O_i near the interfaces of HfO2 with a SiO2 interlayer on Si(110), 0.0 Å into the amorphous SiO2 from interface 1, the upper (110) face of Si against SiO2, bonded to 2 Si at charge +2, bonded to 2 Si at charge 0; DFT-r2SCAN (remark: one site in one model; shallow levels aren't counted); stable defect charge state q from VBM to CBM of Si 0.00 e